r2SCAN run on Mg8RhIn5 (space group I-4) finished: mean imaginary dielectric constant ε₂ due to interband transitions at wavelengths of 800 to 2500 nm = 87
r2SCAN run on Sr3Pt2 (space group #148) finished: mean imaginary dielectric constant ε₂ due to interband transitions at wavelengths of 800 to 2500 nm = 27
r²SCAN+rVV10 run on La7GeBi2N2 (space group I4/mmm) finished: mean imaginary dielectric constant ε₂ due to interband transitions at wavelengths of 800 to 2500 nm = 18
r²SCAN+rVV10 run on BiCrSe2 (space group #166) finished: mean imaginary dielectric constant ε₂ due to interband transitions at wavelengths of 800 to 2500 nm = 4.9
r2SCAN run on V2FeNi (space group #123) finished: mean imaginary dielectric constant ε₂ due to interband transitions at wavelengths of 800 to 2500 nm = 39
r2SCAN run on BaRhAs2 (space group Fmm2) finished: mean imaginary dielectric constant ε₂ due to interband transitions at wavelengths of 800 to 2500 nm = 18
r2SCAN run on IrAl5 (space group I4/mcm) finished: mean imaginary dielectric constant ε₂ due to interband transitions at wavelengths of 800 to 2500 nm = 25
r2SCAN run on MgNb2Ru3 (space group #123) finished: mean imaginary dielectric constant ε₂ due to interband transitions at wavelengths of 800 to 2500 nm = 34
r2SCAN run on MgPt2P (space group #62) finished: mean imaginary dielectric constant ε₂ due to interband transitions at wavelengths of 800 to 2500 nm = 26
r2SCAN run on ScHf3Si4 (space group #6) finished: mean imaginary dielectric constant ε₂ due to interband transitions at wavelengths of 800 to 2500 nm = 34
r²SCAN+rVV10 run on Ta2PtSe6 (space group #12) finished: mean imaginary dielectric constant ε₂ due to interband transitions at wavelengths of 800 to 2500 nm = 4.8
r2SCAN run on CaRuRhAs2 (space group #119) finished: mean imaginary dielectric constant ε₂ due to interband transitions at wavelengths of 800 to 2500 nm = 19